Computed values

| Formula | Space group | Theory | Calculated band gap [eV] |
|---|---|---|---|
| Al1 Li1 O2 | Pna2_1 | DD-r2SCANH | 9.22 |